Calculated properties

Formula	Symmetry	Functional	Remark	E_f [eV/atom]
K2Ti2O5	C2/m	PBEsol	-	-2.74
HfSiGe2O8	Cmm2	mBEEF	doubtful: it includes the strain energy of another functional's geometry	-2.49
LiTiRhSn	F-43m	PET-OMAD-S+D3(BJ) (machine-learned potential)	-	-0.76
NaBaAgVSe4	I-4	SevenNet-0 (machine-learned potential)	-	-1.03
SnTaF6	Fm-3m	mBEEF	doubtful: it includes the strain energy of another functional's geometry	-2.75
SrCaNb2N2O4	I4mm	HSE06	-	-2.34
SrGa4Se7	C2/c	PBEsol	-	-0.77
CrGa	Cmcm	LDA	doubtful: it includes the strain energy of another functional's geometry	0.17
ScAlGa	I4/mmm	r2SCAN	-	-0.59
Na2HgSiS3Se	Cm	PBEsol+D3	-	-0.83
BaCuGe3	I4mm	rev-vdW-DF2	-	-0.37
Cu2CdSnS2Se2	Fmm2	HSE06	-	-0.52
Hf3SnO8	P2	MACE-MPA-0 (machine-learned potential)	-	-3.22
CuPdAg4	C2/m	optB86b-vdW	doubtful: it includes the strain energy of another functional's geometry	0.00
CaZnAl	P-62m	r2SCAN	-	-0.30
Cd3ZnTe3S	Pmm2	HSE06	-	-0.62